Computed values

ωB97M-V//ωB97X-D3(BJ) predicts that gaseous SiMe(OEt) (name: ethoxo(methyl)silicon) (remark: not checked against measurements; more diffuse functions might bind the anion more; the ion is at best metastable) has an electron affinity (adiabatic) of -0.01 eV and a negative-ion vertical detachment energy of 0.12 eV. B2GP-PLYP-D3(BJ)//ωB97X-D3(BJ) gives gaseous SiH2FI (name: fluoroiodosilane) (remark: not checked against measurements) an electron affinity (adiabatic) of 0.39 eV and a negative-ion vertical detachment energy of 2.32 eV. B2GP-PLYP-D3(BJ)//ωB97X-D3(BJ) predicts that gaseous MoMe3 (name: trimethylmolybdenum) (remark: not checked against measurements; a ground state's spin is unsure) has an electron affinity (adiabatic) of 0.27 eV and a negative-ion vertical detachment energy of 1.21 eV. B2GP-PLYP-D3(BJ)//ωB97X-D3(BJ) gives gaseous GaMe(AsH3) (name: (arsine)(methyl)gallium) (remark: not checked against measurements; more diffuse functions might bind the anion more; the ion is at best metastable) an electron affinity (adiabatic) of -0.02 eV and a negative-ion vertical detachment energy of 0.14 eV. ωB97M-V//ωB97X-D3(BJ) predicts that gaseous C7H7 (SMILES Cc1[c]cccc1) (remark: not checked against measurements) has an electron affinity (adiabatic) of 1.14 eV. PBE0-D3(BJ)//ωB97X-D3(BJ) predicts that gaseous SiMeCl (name: chloro(methyl)silicon) (remark: this method's mean absolute error is over its lab check's limit) has an electron affinity (adiabatic) of 0.94 eV. CCSD(T)//ωB97X-D3(BJ) gives gaseous ZnO (name: zinc monoxide) (remark: the neutral has a lower form) an electron affinity (adiabatic) of 2.48 eV. B2GP-PLYP-D3(BJ)//ωB97X-D3(BJ) predicts that gaseous Mn(O2CH)2 (name: bis(formato)manganese) (remark: not checked against measurements; a ground state's spin is unsure) has an electron affinity (adiabatic) of 0.52 eV and a negative-ion vertical detachment energy of 1.64 eV. r2SCAN-D4//ωB97X-D3(BJ) predicts that gaseous SiHFClBr (name: bromochlorofluorosilane) (remark: not checked against measurements) has an electron affinity (adiabatic) of 0.68 eV and a negative-ion vertical detachment energy of 2.70 eV. CCSD(T)//ωB97X-D3(BJ) predicts that gaseous Se(vinyl)2 (name: divinylselenium) (remark: not checked against measurements; the ion is at best metastable) has an electron affinity (adiabatic) of -0.71 eV and a negative-ion vertical detachment energy of 0.82 eV. ωB97M-V//ωB97X-D3(BJ) gives gaseous In(SiMe3) (name: (trimethylsilyl)indium) (remark: not checked against measurements) an electron affinity (adiabatic) of 0.60 eV. ωB97M-V//ωB97X-D3(BJ) gives gaseous CrO(NH2)2 (name: diamidooxochromium) (remark: not checked against measurements) an electron affinity (adiabatic) of 1.40 eV. ωB97M-V//ωB97X-D3(BJ) predicts that gaseous VO2 (name: vanadium dioxide) (remark: not checked against measurements) has an electron affinity (adiabatic) of 1.93 eV. PBE0-D3(BJ)//ωB97X-D3(BJ) gives gaseous Ir(C5Me5)(CO)2 (name: dicarbonyl(pentamethylcyclopentadienyl)iridium) (remark: not checked against measurements; the ion is at best metastable; a dipole-bound anion wouldn't show in this basis) an electron affinity (adiabatic) of 0.06 eV. ωB97M-V//ωB97X-D3(BJ) gives gaseous In(NHMe)2 (name: bis(methylamido)indium) (remark: not checked against measurements) an electron affinity (adiabatic) of 1.91 eV. PBE0-D3(BJ)//ωB97X-D3(BJ) predicts that gaseous IrMeF (name: fluoro(methyl)iridium) (remark: not checked against measurements; includes a large, rough spin-orbit shift; a ground state's spin is unsure) has an adiabatic electron affinity (anion optimises to a rearranged structure) of 2.13 eV. ωB97M-V//ωB97X-D3(BJ) predicts that gaseous SnH(OH2) (name: aquahydridotin) (remark: not checked against measurements) has an adiabatic electron affinity (optimised anion fragmented but still loosely held together) of 1.12 eV. r2SCAN-D4//ωB97X-D3(BJ) predicts that gaseous CF3CH2OH (name: 2,2,2-trifluoroethanol) (remark: not checked against measurements; the ion is at best metastable) has an adiabatic electron affinity (optimised anion fragmented but still loosely held together) of -0.04 eV and a vertical detachment energy of the anion (weakly bound fragments) of 3.93 eV. ωB97M-V//ωB97X-D3(BJ) gives gaseous TeCl4 (name: tellurium tetrachloride) an electron affinity (adiabatic) of 3.30 eV. ωB97M-V//ωB97X-D3(BJ) gives gaseous GaMe2(PMe3) (name: dimethyl(trimethylphosphine)gallium) (remark: not checked against measurements) an electron affinity (adiabatic) of 0.47 eV. r2SCAN-D4//ωB97X-D3(BJ) predicts that gaseous Ta(NMe2)4 (name: tetrakis(dimethylamido)tantalum) (remark: not checked against measurements; the ion is at best metastable) has an electron affinity (adiabatic) of -0.31 eV and a negative-ion vertical detachment energy of 0.68 eV. ωB97M-V//ωB97X-D3(BJ) gives gaseous GaCl(OPh) (name: chloro(phenoxo)gallium) (remark: not checked against measurements) an electron affinity (adiabatic) of 3.12 eV. r2SCAN-D4//ωB97X-D3(BJ) predicts that gaseous ZrCl2I (name: dichloroiodozirconium) (remark: not checked against measurements; a ground state's spin is unsure) has an electron affinity (adiabatic) of 1.54 eV. B2GP-PLYP-D3(BJ)//ωB97X-D3(BJ) predicts that gaseous GeH3(OSiMe3) (name: (trimethylsiloxy)germane) (remark: not checked against measurements; the ion is at best metastable) has an electron affinity (adiabatic) of -0.59 eV and a negative-ion vertical detachment energy of 1.48 eV. ωB97M-V//ωB97X-D3(BJ) gives gaseous Hf(NMe2)3(OH) (name: tris(dimethylamido)(hydroxo)hafnium) (remark: not checked against measurements; more diffuse functions might bind the anion more; the ion is at best metastable) an electron affinity (adiabatic) of -0.69 eV and a negative-ion vertical detachment energy of 0.18 eV. ωB97M-V//ωB97X-D3(BJ) predicts that gaseous CH3CH2CHNH2 (remark: not checked against measurements; the ion is at best metastable) has an electron affinity (adiabatic) of -0.36 eV. PBE0-D3(BJ)//ωB97X-D3(BJ) predicts that gaseous MnCl(CO)5 (name: pentacarbonylchloromanganese) (remark: not checked against measurements) has an electron affinity (adiabatic) of 1.59 eV and a negative-ion vertical detachment energy of 2.39 eV. ωB97M-V//ωB97X-D3(BJ) predicts that gaseous SnH3(NH2) (name: amidotrihydridotin) (remark: not checked against measurements; the ion is at best metastable) has an electron affinity (adiabatic) of -0.34 eV and a negative-ion vertical detachment energy of 0.94 eV. CCSD(T)//ωB97X-D3(BJ) predicts that gaseous Al(nBu)Cl2 (name: butyldichloroaluminium) (remark: not checked against measurements) has an electron affinity (adiabatic) of 0.82 eV and a negative-ion vertical detachment energy of 1.94 eV. ωB97M-V//ωB97X-D3(BJ) predicts that gaseous AlMe2(CH2SiMe3) (name: dimethyl(trimethylsilylmethyl)aluminium) (remark: not checked against measurements; the ion is at best metastable) has an electron affinity (adiabatic) of -0.06 eV and a negative-ion vertical detachment energy of 0.65 eV. ωB97M-V//ωB97X-D3(BJ) gives gaseous GeCl2(NHtBu) (name: (tert-butylamido)dichlorogermanium) (remark: not checked against measurements) an electron affinity (adiabatic) of 3.14 eV. B2GP-PLYP-D3(BJ)//ωB97X-D3(BJ) gives gaseous Zr(NHMe)4 (name: tetrakis(methylamido)zirconium) (remark: not checked against measurements; more diffuse functions might bind the anion more; the ion is at best metastable) an electron affinity (adiabatic) of -0.55 eV and a negative-ion vertical detachment energy of 0.17 eV.